Relaxed structures from a DFT study of interstitial C in Ga3AlP4 (P-43m)

They can include metastable forms and reference structures, such as a clean host or a free molecule. Learned potentials proposed many of the starting structures, and made any amorphous part.

A periodic cell (Al12CGa36P48, charge -2), relaxed in r2SCAN with forces of up to 0.17 eV/Å left:
97
Lattice="5.4595 10.9189 5.4595 5.4595 5.4595 -10.9189 -5.4595 10.9189 -5.4595" pbc="T T T"
P 1.267 17.858 -14.997
Ga 2.716 10.909 -13.625
Ga 0.019 13.683 -13.637
P 1.421 15.082 -12.344
P 4.091 23.218 -12.282
P 4.067 12.233 -12.208
P 4.074 17.863 -12.192
Al 0.024 16.407 -10.967
Ga 2.736 8.186 -10.9
Al 0.002 10.924 -10.899
Al 5.46 10.905 -10.884
Ga -2.719 13.652 -10.903
Ga 2.721 13.687 -10.934
Ga 2.708 19.185 -10.864
Al 5.424 21.82 -10.912
P 1.374 12.313 -9.579
P -1.312 15.033 -9.604
P 4.092 15.043 -9.561
P 1.348 17.774 -9.553
P 4.065 9.585 -9.547
P 4.071 20.51 -9.505
P 6.749 23.139 -9.523
Ga 2.731 5.486 -8.177
Ga 5.395 8.253 -8.171
Ga 2.691 10.922 -8.185
Ga 0.014 13.678 -8.236
Ga 5.459 13.674 -8.195
Ga 2.724 16.405 -8.193
Ga 5.456 19.113 -8.186
Ga 2.733 21.883 -8.155
Ga -0.006 8.236 -8.115
Ga -2.714 10.937 -8.144
P 4.098 12.3 -6.855
P -1.355 12.371 -6.874
P 4.065 6.872 -6.801
P 6.8 9.597 -6.812
P 1.29 9.678 -6.753
P 1.366 15.041 -6.84
P 6.829 15.041 -6.821
P 4.091 17.761 -6.817
P 1.361 20.495 -6.818
P 6.816 20.462 -6.806
P 4.117 23.231 -6.805
Al 5.438 10.95 -5.458
Ga -2.744 13.647 -5.459
Ga 2.766 13.678 -5.489
Ga 8.192 13.667 -5.454
Al -0.005 16.393 -5.462
Ga 2.659 8.237 -5.448
Al -5.427 10.93 -5.434
Al 5.479 16.417 -5.448
Ga 2.728 19.129 -5.446
Al -0.139 11.082 -5.324
P -1.037 9.006 -4.419
P 1.444 6.723 -4.101
P 4.074 9.583 -4.093
P 6.822 12.298 -4.093
P 1.414 12.372 -4.111
P -1.369 15.03 -4.097
P 4.127 15.016 -4.134
P 9.554 15.035 -4.086
P 1.358 17.756 -4.096
P 6.813 17.783 -4.061
P 4.089 20.49 -4.073
C -1.43 10.635 -4.027
Ga -2.711 11.136 -2.753
Ga 2.735 16.335 -2.785
Ga 0.005 2.746 -2.714
Ga 2.794 5.417 -2.743
Ga 0.033 7.981 -2.704
Ga 5.443 8.215 -2.728
Ga 2.69 10.946 -2.744
Ga -0.003 13.65 -2.723
Ga 5.456 13.65 -2.729
Ga 0.022 19.14 -2.701
P 1.371 4.123 -1.364
P 4.091 6.844 -1.363
P 1.307 9.552 -1.415
P 4.083 12.29 -1.357
P 1.357 15.035 -1.37
P 6.839 15 -1.372
P 4.103 17.637 -1.442
P 1.412 20.456 -1.308
Ga 2.703 8.231 -0.028
Al -0.024 10.942 -0.032
Al 5.458 10.938 0.012
Ga 2.722 13.668 0
Al 5.475 16.355 -0.009
Ga 2.705 18.893 -0.028
P 1.367 6.855 1.36
P 4.094 9.564 1.366
P 1.358 12.29 1.354
P 6.824 12.293 1.383
P 4.091 15.023 1.373
Ga 2.725 5.475 2.726
Ga 2.737 10.94 2.73
P 4.108 12.285 4.107

A periodic cell (Al12CGa36P48, charge -1, atomic moments summing to 0.5 μB), relaxed in r2SCAN with forces of up to 0.18 eV/Å left:
97
Lattice="5.4595 10.9189 5.4595 5.4595 5.4595 -10.9189 -5.4595 10.9189 -5.4595" pbc="T T T"
P 1.285 17.848 -15.015
Ga 2.725 10.913 -13.637
Ga 0.01 13.689 -13.641
P 1.421 15.075 -12.345
P 4.073 12.25 -12.224
P 4.096 17.856 -12.205
Al 0.026 16.403 -10.963
Ga 2.738 8.189 -10.913
Al 0.007 10.926 -10.909
Al 5.468 10.911 -10.898
Ga -2.719 13.652 -10.909
Ga 2.728 13.694 -10.933
Ga 2.713 19.174 -10.874
Al 5.432 21.824 -10.916
P 4.083 9.576 -9.561
P 1.381 12.311 -9.584
P -1.314 15.023 -9.599
P 4.099 15.042 -9.558
P 1.355 17.768 -9.557
P 4.08 20.504 -9.517
P 6.759 23.157 -9.526
Ga 2.731 5.485 -8.182
Ga 5.413 8.246 -8.175
Ga -2.714 10.934 -8.171
Ga 2.717 10.925 -8.201
Ga 0.023 13.668 -8.231
Ga 5.469 13.673 -8.195
Ga 2.729 16.403 -8.193
Ga 5.46 19.112 -8.19
Ga 2.737 21.879 -8.164
Ga 0.007 8.24 -8.135
P 4.108 12.298 -6.856
P -1.364 12.36 -6.873
P 4.076 6.864 -6.811
P 6.812 9.593 -6.818
P 1.321 9.673 -6.782
P 1.37 15.036 -6.839
P 6.833 15.041 -6.823
P 4.096 17.76 -6.82
P 1.367 20.494 -6.825
P 6.821 20.469 -6.818
P 4.117 23.229 -6.811
Ga 2.681 8.238 -5.464
Al 5.45 10.948 -5.459
Ga -2.74 13.666 -5.466
Ga 2.765 13.669 -5.494
Ga 8.194 13.666 -5.458
Al 0.004 16.393 -5.463
Al 5.48 16.413 -5.453
Ga 2.732 19.127 -5.454
Al -5.439 10.93 -5.446
Al -0.091 11.078 -5.361
P -0.996 8.963 -4.471
P 1.446 6.744 -4.104
P 4.087 9.578 -4.099
P 6.83 12.299 -4.097
P 1.419 12.366 -4.095
P -1.364 15.034 -4.099
P 4.126 15.01 -4.134
P 9.552 15.038 -4.093
P 1.366 17.757 -4.099
P 6.82 17.782 -4.071
P 4.095 20.488 -4.086
C -1.417 10.6 -4.027
Ga 2.742 16.34 -2.788
Ga 0.007 2.748 -2.721
Ga 2.797 5.424 -2.747
Ga 0.064 7.998 -2.679
Ga 5.451 8.21 -2.732
Ga 2.719 10.94 -2.743
Ga -2.723 11.137 -2.735
Ga 0.008 13.671 -2.722
Ga 5.461 13.65 -2.733
Ga 0.014 19.132 -2.718
P 1.375 4.127 -1.376
P 4.099 6.841 -1.366
P 1.333 9.555 -1.401
P 4.094 12.292 -1.359
P 1.37 15.041 -1.368
P 6.838 15.005 -1.374
P 4.106 17.657 -1.444
P -1.362 17.759 -1.363
P 1.4 20.463 -1.332
Ga 2.675 18.905 -0.058
Ga 2.722 8.218 -0.016
Al -0.012 10.939 -0.019
Al 5.467 10.937 0.004
Ga 2.728 13.666 -0.004
Al 5.476 16.364 -0.011
P 1.371 6.849 1.357
P 4.1 9.57 1.36
P 1.367 12.292 1.353
P 6.825 12.295 1.374
P 4.097 15.025 1.365
Ga 2.731 5.478 2.726
Ga 2.739 10.938 2.727
P 4.108 12.289 4.097

A periodic cell (Al12CGa36P48, charge +1, atomic moments summing to 0.5 μB), relaxed in r2SCAN with forces of up to 0.11 eV/Å left:
97
Lattice="5.4595 10.9189 5.4595 5.4595 5.4595 -10.9189 -5.4595 10.9189 -5.4595" pbc="T T T"
Al 0.133 16.397 -16.244
Ga 2.726 15.535 -13.647
C 2.728 17.427 -13.64
P 1.24 14.745 -12.159
Ga 2.743 8.174 -10.912
Al 0.016 16.388 -10.929
Ga 2.67 19.242 -10.882
Al 5.445 21.834 -10.931
Ga 2.748 13.515 -10.824
P 4.07 9.578 -9.553
P -1.336 14.999 -9.567
P 4.061 15.038 -9.594
P 6.758 17.734 -9.619
P 1.365 17.77 -9.579
P 1.339 12.218 -9.497
P 4.092 20.508 -9.53
Ga 2.736 5.465 -8.18
Ga -2.722 10.925 -8.181
Ga 0.008 13.646 -8.174
Ga 5.452 13.692 -8.209
Ga 2.72 16.4 -8.201
Ga 5.45 19.101 -8.2
Ga 2.682 21.833 -8.183
Ga 5.369 24.43 -8.202
Ga 5.422 8.308 -8.132
Ga 2.717 10.898 -8.141
P 4.117 6.835 -6.832
P 1.351 9.538 -6.794
P 6.796 9.67 -6.807
P -1.373 12.296 -6.802
P 4.073 12.328 -6.845
P 6.824 15.038 -6.829
P 1.35 15.051 -6.832
P 4.091 17.748 -6.828
P 6.828 20.444 -6.826
P 1.342 20.465 -6.828
P 4.047 23.132 -6.794
Ga 2.745 8.186 -5.45
Ga 2.708 13.668 -5.477
Ga 8.203 13.688 -5.458
Ga -2.673 13.768 -5.495
Al 5.453 16.384 -5.461
Al 0.014 16.464 -5.486
Ga 2.731 19.119 -5.464
Ga 2.728 24.557 -5.451
Al -0.013 10.929 -5.443
Al 5.43 11.004 -5.447
Al 5.459 21.795 -5.449
P -1.244 9.289 -4.215
P 1.421 6.759 -4.118
P 4.087 9.591 -4.108
P 1.338 12.309 -4.094
P 6.83 12.326 -4.092
P 4.089 15.005 -4.116
P 9.59 15.025 -4.063
P -1.347 15.131 -4.123
P 6.83 17.738 -4.096
P 1.369 17.785 -4.088
P 4.091 20.462 -4.079
P -3.923 12.52 -3.922
Ga 0.036 13.782 -2.789
Ga 2.734 16.373 -2.774
Ga 0.007 2.714 -2.715
Ga 2.776 5.439 -2.74
Ga 0.093 8.057 -2.71
Ga 5.441 8.208 -2.749
Ga 2.717 10.941 -2.738
Ga 5.454 13.66 -2.728
Ga 0.002 19.148 -2.714
Ga 5.467 19.097 -2.729
P -1.536 12.534 -1.535
P 1.366 4.118 -1.387
P -1.357 6.779 -1.356
P 4.074 6.868 -1.384
P 1.325 9.579 -1.397
P 4.09 12.29 -1.368
P 1.386 15.048 -1.366
P 6.838 15.003 -1.367
P 4.125 17.673 -1.409
P -1.355 17.778 -1.355
P 1.395 20.485 -1.328
Al -0.133 10.955 -0.132
Ga 2.716 18.972 -0.088
Al 0.014 5.45 0.015
Ga 2.71 8.233 -0.006
Al 5.456 10.926 -0.005
Ga 2.717 13.641 -0.007
Al 5.468 16.335 0.002
P 1.351 6.862 1.351
P 4.09 9.579 1.366
P 6.822 12.278 1.371
P 4.093 14.984 1.371
P 1.36 17.697 1.361
Ga 2.728 5.531 2.729
Ga 2.729 10.939 2.731
Ga 2.731 16.341 2.733
P 4.163 12.264 4.163

A periodic cell (Al12CGa36P48, charge +2), relaxed in r2SCAN:
97
Lattice="5.4595 10.9189 5.4595 5.4595 5.4595 -10.9189 -5.4595 10.9189 -5.4595" pbc="T T T"
Ga -0.015 13.689 -13.671
Ga 2.681 16.385 -13.642
P 4.092 12.3 -12.283
P 1.346 15.016 -12.288
P 4.054 17.684 -12.257
Al 0.028 11.033 -10.958
Al 5.419 5.575 -10.892
Ga 2.708 8.23 -10.934
Al 5.456 10.936 -10.919
Ga 2.735 13.676 -10.923
Al 5.461 16.342 -10.913
Al -0.001 16.396 -10.923
Ga 2.728 19.107 -10.918
P 4.091 9.557 -9.573
P -1.366 15.047 -9.554
P 1.366 17.75 -9.551
P 4.121 20.468 -9.569
P 1.374 12.339 -9.544
P 4.093 15.017 -9.536
P 6.8 17.684 -9.499
Ga 0.054 8.374 -8.287
Ga 2.724 5.494 -8.192
Ga 5.457 8.216 -8.184
Ga 2.737 10.925 -8.236
Ga -2.732 11.036 -8.19
Ga 5.461 13.646 -8.19
Ga 0.004 13.7 -8.176
Ga 2.733 16.396 -8.187
Ga 0.003 19.095 -8.18
Ga 5.466 19.118 -8.178
Ga 2.78 21.827 -8.2
Ga 8.177 16.369 -8.139
P 4.122 12.223 -6.864
P 4.076 23.258 -6.851
P 4.096 6.841 -6.828
P 1.385 9.591 -6.818
P 6.842 9.559 -6.827
P -1.351 12.337 -6.81
P 1.399 15.035 -6.791
P 6.81 15.008 -6.797
P 4.079 17.765 -6.799
P 9.527 17.801 -6.845
P 1.356 20.504 -6.845
P 6.807 20.518 -6.834
Ga 2.717 2.786 -5.466
Ga 2.722 8.183 -5.463
Al -0.011 10.932 -5.471
Al 5.466 10.882 -5.456
Ga 2.713 13.524 -5.549
Ga -2.717 13.701 -5.456
Ga 8.201 13.658 -5.452
Ga 2.823 19.281 -5.514
Ga -2.826 8.374 -5.406
Al 5.453 16.403 -5.449
Al 0.118 16.391 -5.342
P 1.3 6.82 -4.159
P 4.222 14.766 -4.22
P 4.091 9.532 -4.088
P -1.359 9.593 -4.075
P 6.881 12.223 -4.118
P -4.085 12.339 -4.087
P 1.363 12.252 -4.097
P -1.331 15.035 -4.061
P 9.545 15.059 -4.112
P 6.798 17.778 -4.088
P 4.109 20.626 -4.12
P 1.548 17.98 -3.909
Ga -0.007 2.787 -2.744
Ga -2.733 5.494 -2.735
Ga 2.73 5.482 -2.73
Ga -0.005 8.184 -2.738
Ga 2.731 10.889 -2.728
Ga -0.089 13.524 -2.747
Ga 5.557 13.527 -2.711
Ga 2.734 15.521 -2.726
C 2.727 17.434 -2.73
Ga -0.056 19.282 -2.636
P 3.903 17.987 -1.555
P 1.365 4.129 -1.367
P 1.37 9.533 -1.368
P 4.098 12.254 -1.362
P 6.792 15.044 -1.402
P -1.339 17.765 -1.381
P 4.159 6.811 -1.301
P 1.338 20.627 -1.349
P 1.24 14.766 -1.238
Al 5.342 16.401 -0.119
Ga 2.739 8.176 0.003
Al 5.471 10.93 0.012
Al 0.011 16.404 -0.006
Ga 2.749 13.527 0.097
P 6.807 12.34 1.347
P 4.058 15.045 1.331
P 1.374 17.778 1.339
P 1.369 6.831 1.365
P 4.073 9.587 1.356
Ga 2.733 5.477 2.733

A periodic cell (Al6CGa18P24, charge +2), relaxed in r2SCAN with forces of up to 0.29 eV/Å left:
49
Lattice="-5.4595 -5.4595 5.4595 -5.4595 5.4595 5.4595 -5.4595 0 -10.9189" pbc="T T T"
P -6.779 1.368 -6.888
Ga -8.15 -2.88 -5.61
Al -5.438 -0.01 -5.489
Al -10.768 0.05 -5.5
Ga -8.084 2.751 -5.517
P -9.532 -4.155 -4.179
P -6.798 -1.461 -4.219
P -9.406 1.371 -4.15
P -4.09 1.353 -4.103
P -12.341 4.031 -4.027
P -12.093 -1.198 -3.908
Ga -8.093 -0.057 -2.799
Ga -10.728 2.776 -2.843
Ga -10.727 -2.803 -2.686
C -12.609 -0.016 -2.721
Ga -2.772 0.02 -2.674
Ga -5.442 2.705 -2.729
P -12.038 1.188 -1.589
P -6.861 -4.097 -1.429
P -9.433 -1.393 -1.388
P -6.81 1.344 -1.392
P -9.507 4.102 -1.383
P -4.115 -1.391 -1.345
Ga -8.145 -2.772 0.016
Al -10.75 -0.095 0.022
Al -5.465 0 0.001
Ga -8.175 2.708 -0.015
Al -0.151 0 0.076
P -12.229 -1.358 1.331
P -6.879 -1.321 1.362
P -9.544 1.382 1.364
P -4.136 1.364 1.417
P -6.879 4.088 1.404
Ga -13.622 -0.016 2.673
Ga -8.253 -0.029 2.747
Ga -2.748 -0.001 2.743
Ga -5.624 2.613 2.739
Ga -10.922 2.724 2.708
Ga -5.61 -2.649 2.781
P -9.595 -1.361 4.133
P -4.075 -1.422 4.075
P -6.905 -4.017 4.202
P -6.896 1.26 4.165
P -4.354 3.936 4.234
Al -11.056 -0.032 5.405
Ga -8.216 2.696 5.479
Ga -8.263 -2.622 5.612
P -9.836 1.479 6.735
Ga -9.081 -0.033 8.205

A periodic cell (Al6CGa18P24, atomic moments summing to 1 μB), relaxed in r2SCAN with forces of up to 0.10 eV/Å left:
49
Lattice="-5.4595 -5.4595 5.4595 -5.4595 5.4595 5.4595 -5.4595 0 -10.9189" pbc="T T T"
P -6.844 -1.381 -9.501
P -6.844 1.326 -6.83
P -9.545 4.06 -6.805
Ga -8.262 -2.766 -5.509
Al -5.518 -0.071 -5.476
Ga -8.187 2.679 -5.458
Al -10.925 5.387 -5.419
P -9.565 -4.139 -4.096
P -12.203 -1.388 -4.067
P -6.917 -1.39 -4.123
P -4.167 1.238 -4.08
P -9.567 1.327 -4.099
Ga -10.868 -2.77 -2.683
Ga -5.571 -2.711 -2.732
Ga -13.604 -0.075 -2.713
Ga -2.775 -0.072 -2.7
Ga -8.216 -0.032 -2.713
Ga -10.943 2.677 -2.731
P -12.284 1.325 -1.357
P -6.843 1.432 -1.444
P -9.582 4.06 -1.386
P -9.472 -1.439 -1.271
P -4.163 -1.404 -1.328
Al -5.333 0.237 -0.137
Ga -8.148 -2.987 0.048
Al -10.896 -0.024 -0.003
Ga -8.202 2.733 -0.008
P -12.279 -1.387 1.311
C -6.833 -2.315 1.356
P -9.637 1.446 1.364
P -4.022 1.452 1.36
P -6.838 4.078 1.367
P -6.755 -0.627 1.466
Ga -5.523 -3.016 2.666
Ga -10.908 -2.72 2.654
Ga -13.663 -0.075 2.68
Ga -2.775 -0.025 2.732
Ga -5.465 2.733 2.733
Ga -8.356 0.246 2.89
P -4.202 -1.443 3.999
P -12.281 1.24 4.028
P -9.52 -1.402 4.065
P -6.856 -4.22 4.156
P -6.836 1.453 4.181
Al -10.906 -0.071 5.433
Al -5.462 -0.026 5.431
Ga -8.095 -2.701 5.462
Ga -8.224 2.755 5.541
P -9.494 1.228 6.806

A periodic cell (Al12CGa36P48, charge -2), relaxed in r2SCAN with forces of up to 0.11 eV/Å left:
97
Lattice="5.4595 10.9189 5.4595 5.4595 5.4595 -10.9189 -5.4595 10.9189 -5.4595" pbc="T T T"
P 1.456 17.737 -14.908
Ga 0.065 13.65 -13.658
P 1.436 15.037 -12.314
P 4.16 17.866 -12.138
Al 0.016 16.37 -10.96
Ga 2.792 8.151 -10.908
Al 0.027 10.901 -10.892
Al 5.418 10.943 -10.948
Ga -2.708 13.644 -10.907
Ga 2.722 13.635 -10.918
Al 5.506 16.411 -10.869
Ga 2.704 19.15 -10.856
Al 5.408 21.774 -10.936
P 4.101 15.021 -9.559
P -1.381 15.062 -9.571
P 1.343 17.738 -9.551
P 6.758 23.074 -9.565
P 4.076 9.581 -9.534
P 1.351 12.297 -9.53
P 6.874 17.76 -9.498
P 4.068 20.481 -9.506
Ga 2.784 5.45 -8.196
Ga 0.008 8.181 -8.151
Ga 5.49 8.209 -8.198
Ga 8.167 10.897 -8.199
Ga 5.458 13.646 -8.192
Ga -0.052 13.667 -8.178
Ga 2.736 16.385 -8.193
Ga 5.479 19.125 -8.167
Ga -2.71 10.864 -8.129
Ga 2.67 10.898 -8.139
Ga 2.747 21.868 -8.146
P 1.371 15.012 -6.853
P 4.104 6.849 -6.826
P 6.81 9.578 -6.794
P -1.33 12.269 -6.789
P 4.094 12.27 -6.83
P 6.848 15.004 -6.824
P 4.116 17.739 -6.82
P 1.37 20.47 -6.817
P 6.863 20.457 -6.793
P 4.144 23.21 -6.8
P 1.28 9.575 -6.73
Ga 2.704 8.19 -5.459
Ga -2.728 13.623 -5.452
Ga 2.728 13.635 -5.479
Ga 8.231 13.65 -5.455
Al -0.015 16.345 -5.497
Al 5.498 16.382 -5.459
Ga 2.743 19.1 -5.454
Al 0.023 5.443 -5.444
Al -5.197 10.798 -5.398
Al 5.456 10.934 -5.435
Al -0.151 10.831 -5.221
P -2.3 9.787 -4.986
P 4.123 14.981 -4.158
P 1.355 17.695 -4.156
P 1.271 6.915 -4.08
P 4.079 9.566 -4.087
P 1.372 12.308 -4.11
P 6.847 12.295 -4.085
P -1.363 15.007 -4.096
P 9.623 15.008 -4.104
P 6.852 17.739 -4.081
P 4.111 20.453 -4.081
C -1.056 9.958 -3.664
Ga -0.114 19.043 -2.891
Ga 2.666 5.505 -2.758
Ga -0.13 8.462 -2.783
Ga 2.734 16.298 -2.814
Ga 0.027 2.692 -2.696
Ga -2.714 5.443 -2.722
Ga 5.444 8.194 -2.727
Ga 2.723 10.957 -2.722
Ga 0.025 13.652 -2.719
Ga 5.481 13.667 -2.729
Ga -2.453 10.93 -2.617
P 1.228 20.329 -1.584
P 4.12 17.589 -1.467
P 1.364 4.105 -1.351
P 4.072 6.823 -1.375
P -1.364 6.879 -1.417
P 4.122 12.301 -1.361
P 1.383 15.012 -1.37
P 6.86 15.018 -1.363
P -1.384 17.716 -1.394
P 1.372 9.597 -1.349
Ga 2.502 18.759 -0.295
Ga 2.685 8.194 -0.037
Al 5.477 10.926 0.008
Ga 2.751 13.654 0.012
P 1.347 6.819 1.348
P 4.032 9.57 1.294
P 6.86 12.265 1.38
P 4.126 14.992 1.39
Ga 2.794 10.93 2.784
P 4.216 12.212 4.185

A periodic cell (Al6CGa18P24, charge -2), relaxed in r2SCAN with forces of up to 0.35 eV/Å left:
49
Lattice="-5.4595 -5.4595 5.4595 -5.4595 5.4595 5.4595 -5.4595 0 -10.9189" pbc="T T T"
P -6.715 -1.228 -9.586
Ga -8.174 -0.002 -8.191
P -6.79 1.325 -6.803
P -9.56 -1.243 -6.735
P -9.552 3.931 -6.743
Ga -8.175 -2.759 -5.539
Al -5.426 -0.053 -5.469
Al -10.968 0.03 -5.394
Ga -8.185 2.626 -5.394
P -9.419 -4.141 -4.083
P -12.164 -1.551 -4.127
P -6.814 -1.406 -4.122
P -9.573 1.325 -4.029
Ga -2.661 -0.009 -2.815
Ga -5.421 2.637 -2.782
Ga -10.831 -2.845 -2.734
Ga -8.203 -0.073 -2.737
Ga -10.982 2.71 -2.749
P -4.103 -1.272 -1.466
P -12.385 1.251 -1.496
P -9.543 -1.425 -1.357
P -6.839 1.323 -1.406
P -9.557 4.037 -1.376
Al -10.976 -0.034 -0.06
Ga -8.138 -2.755 -0.012
Al -16.254 0.036 -0.039
Al -5.458 0.012 -0.02
Ga -8.235 2.638 -0.012
P -9.506 -4.135 1.299
P -6.897 -1.26 1.344
P -9.64 1.317 1.341
P -6.859 3.965 1.336
P -12.253 -1.439 1.36
P -4.087 1.348 1.355
Ga -5.511 -2.49 2.748
Ga -10.924 2.708 2.732
Ga -13.551 -0.061 2.777
Ga -8.274 0.013 2.75
Ga -5.5 2.658 2.765
P -6.727 -4.111 4.003
P -9.541 -1.489 4.04
P -12.161 1.293 4.185
P -6.913 1.367 4.153
Ga -8.129 -2.816 5.399
Ga -8.159 2.977 5.401
Al -10.783 -0.196 5.563
C -9.504 0.38 6.797
P -9.184 2.038 7.188
Ga -8.266 -0.371 8.066

A periodic cell (Al6CGa18P24, charge -2), relaxed in r2SCAN with forces of up to 0.23 eV/Å left:
49
Lattice="-5.4595 -5.4595 5.4595 -5.4595 5.4595 5.4595 -5.4595 0 -10.9189" pbc="T T T"
Al -5.47 -0.006 -10.906
Ga -8.119 -0.02 -8.172
P -6.736 1.271 -6.733
P -9.508 4.085 -6.739
Ga -8.185 -2.659 -5.517
Ga -8.122 2.681 -5.455
Al -10.919 -0.068 -5.447
Al -5.317 -0.144 -5.271
P -9.554 -4.007 -4.207
P -9.524 1.277 -4.146
P -12.276 -1.402 -4.032
P -6.894 -1.376 -4.025
P -4.128 1.407 -3.957
Ga -10.972 2.644 -2.939
Ga -10.898 -2.796 -2.683
Ga -5.558 -2.798 -2.698
Ga -13.645 -0.002 -2.692
Ga -8.207 -0.002 -2.661
Ga -2.764 -0.023 -2.682
Ga -5.481 2.751 -2.617
P -9.936 4.395 -1.93
P -4.203 -1.378 -1.363
P -12.253 1.384 -1.371
P -9.565 -1.379 -1.329
P -6.9 1.408 -1.268
C -9.393 4.125 -0.308
Ga -8.244 -2.781 0.046
Al -10.898 0 0.019
Al -5.514 0.012 0.046
Ga -8.221 2.755 0.24
P -12.218 -1.395 1.352
P -6.862 -1.395 1.393
P -4.091 1.336 1.435
P -9.577 1.279 1.491
P -6.77 4.041 1.555
Ga -13.665 0.012 2.533
Ga -5.488 -2.759 2.745
Ga -8.229 -0.077 2.817
Ga -5.406 2.694 2.861
P -4.109 -1.359 4.04
P -6.854 -4.099 4.139
P -12.383 1.275 4.124
P -6.846 1.318 4.15
P -9.587 -1.384 4.228
Ga -8.297 2.708 5.419
Ga -8.205 -2.756 5.54
Al -11.011 -0.046 5.539
P -6.915 4.051 6.716
P -9.596 1.332 6.849

A periodic cell (Al6CGa18P24, charge -1, atomic moments summing to 0.5 μB), relaxed in r2SCAN with forces of up to 0.18 eV/Å left:
49
Lattice="-5.4595 -5.4595 5.4595 -5.4595 5.4595 5.4595 -5.4595 0 -10.9189" pbc="T T T"
P -6.874 1.213 -6.815
Ga -8.095 2.799 -5.566
Ga -8.24 -2.66 -5.472
Al -5.445 -0.058 -5.44
Al -10.858 -0.001 -5.402
P -9.469 -4.225 -4.199
P -9.466 1.505 -4.208
P -6.836 -1.36 -4.052
P -4.053 1.276 -4.074
P -12.111 -1.453 -3.997
Ga -13.518 0.008 -2.751
Ga -8.032 0.265 -2.811
Ga -10.866 2.75 -2.758
Ga -10.809 -3.083 -2.669
Ga -5.436 -2.711 -2.692
Ga -2.68 -0.042 -2.714
P -9.876 -0.597 -1.799
C -9.534 -2.263 -1.422
P -12.305 1.497 -1.355
P -6.688 1.477 -1.371
P -9.494 4.106 -1.384
P -4.062 -1.367 -1.345
Ga -8.232 -2.898 -0.124
Al -5.436 0 -0.019
Ga -8.122 2.763 -0.009
Al -10.904 0.243 0.054
P -6.866 -1.407 1.244
P -12.139 -1.356 1.284
P -4.046 1.341 1.329
P -9.47 1.451 1.421
P -6.744 4.088 1.372
Ga -5.483 -2.754 2.656
Ga -10.775 -2.695 2.695
Ga -13.539 -0.057 2.668
Ga -2.751 -0.072 2.697
Ga -8.105 -0.007 2.706
Ga -5.382 2.693 2.711
P -6.783 -4.119 4.075
P -9.421 -1.378 4.094
P -4.16 -1.367 4.052
P -12.175 1.269 4.07
P -6.753 1.346 4.094
Ga -8.151 2.704 5.429
Ga -8.07 -2.725 5.495
Al -10.812 -0.044 5.452
P -9.482 1.352 6.808
P -6.793 4.085 6.778
P -9.478 -1.352 9.46
Al -10.866 -0.059 10.841

A periodic cell (Al12CGa36P48, charge +1, atomic moments summing to 0.5 μB), relaxed in r2SCAN:
97
Lattice="5.4595 10.9189 5.4595 5.4595 5.4595 -10.9189 -5.4595 10.9189 -5.4595" pbc="T T T"
Ga -0.067 13.787 -13.613
Ga 2.864 21.859 -13.513
P 1.365 15.051 -12.266
Ga 2.721 8.239 -10.939
Al -0.012 10.944 -10.932
Ga 2.72 13.644 -10.932
Al -0.041 16.376 -10.916
Ga 2.646 18.987 -10.926
Al 5.466 21.031 -10.91
C 5.447 22.9 -10.921
P 4.094 9.585 -9.562
P 1.356 12.294 -9.561
P -1.388 15.014 -9.557
P 4.095 14.991 -9.555
P 1.315 17.685 -9.526
P 3.967 20.234 -9.426
Ga 2.7 5.557 -8.174
Ga 5.471 8.233 -8.189
Ga 2.725 10.933 -8.194
Ga -2.716 11.017 -8.218
Ga 5.469 13.636 -8.186
Ga 0.001 13.667 -8.195
Ga 2.728 16.35 -8.18
Ga 2.734 21.862 -8.19
Ga 5.467 18.99 -8.102
P 6.786 20.499 -6.865
P 4.103 6.872 -6.815
P 1.36 9.555 -6.846
P 6.858 9.567 -6.792
P -1.356 12.331 -6.815
P 4.103 12.281 -6.822
P 1.363 15.01 -6.813
P 6.801 15.044 -6.833
P 4.07 17.686 -6.766
P 1.383 20.467 -6.831
P 4.096 23.235 -6.845
Al -0.016 5.484 -5.47
Ga 2.722 8.208 -5.457
Ga -2.696 8.328 -5.526
Al 0.002 10.916 -5.498
Ga 2.739 13.645 -5.462
Al 0.008 16.385 -5.451
Al 5.466 10.925 -5.45
Ga -2.73 13.693 -5.447
Ga 8.148 13.775 -5.403
Al 5.455 16.365 -5.421
Ga 2.732 19.113 -5.446
P 1.356 6.835 -4.104
P -1.348 9.591 -4.093
P 4.105 9.551 -4.095
P 1.392 12.226 -4.143
P -4.09 12.324 -4.09
P 6.841 12.302 -4.108
P -1.334 15.027 -4.06
P 4.088 15.007 -4.075
P 9.52 15.136 -4.076
P 1.35 17.762 -4.078
P 6.8 17.797 -4.118
P 4.076 20.517 -4.103
Ga -0.009 13.529 -2.811
Ga 0.056 19.235 -2.77
Ga -0.021 2.779 -2.736
Ga 2.724 5.474 -2.734
Ga -0.014 8.184 -2.738
Ga 5.455 8.186 -2.719
Ga -2.744 10.927 -2.742
Ga 2.737 10.89 -2.73
Ga 5.472 13.653 -2.725
Ga 2.727 16.403 -2.726
Ga 5.436 19.139 -2.748
P 1.491 14.777 -1.491
P 1.356 4.126 -1.364
P -1.435 6.815 -1.434
P 4.096 6.821 -1.356
P 1.362 9.531 -1.364
P -1.366 12.248 -1.365
P 4.152 12.226 -1.388
P 6.815 15.058 -1.382
P 4.072 17.776 -1.364
P 1.382 20.596 -1.399
P -1.198 17.995 -1.197
Al -0.005 0.072 -0.003
Al -0.005 5.49 -0.003
Ga 2.732 8.177 0.011
Al 0 10.884 0.001
Al 5.496 10.906 -0.003
Ga 2.816 13.532 0.008
Ga 8.169 13.679 -0.021
P 1.179 18.009 1.18
P 4.086 9.583 1.343
P 6.8 12.337 1.342
P 4.054 15.039 1.328
P 1.427 6.809 1.427
P 1.364 12.254 1.364
Ga 2.584 16.413 2.585
Ga 2.739 10.924 2.74
P 4.081 12.327 4.083
